First-principles data

| crystal | symmetry | system | method | result |
|---|---|---|---|---|
| Cl2 Mn1 | C2/m, No. 12 | -1% (001) biaxial strain | DFT-LDA | calculated energy band gap 1.57 eV |
| ordered Ge0.7Si0.3 | R3m, No. 160 | +1.6% biaxial strain parallel to (10-10), zero out-of-plane strain | GFN1-xTB (tight binding) | strain energy per atom 6.205 meV/atom; mean in-plane normal stress in the tension-positive convention 2.498 GPa |
| Al1 O4 Sb1 | P21, No. 4 | under an applied pressure of 1.5 GPa | HSE06@PBE | calculated lowest direct band-gap energy E_dir 4.594 eV |
| Ba1 Lu1 Na3 Se4 | P-43m, No. 215 | under uniaxial strain of +1.5% in the [001] direction, other dimensions fixed | PET-MAD-S 1.6 (machine-learned potential) | strain energy per atom 0.966 meV/atom; uniaxial stress (tension positive) 0.620 GPa |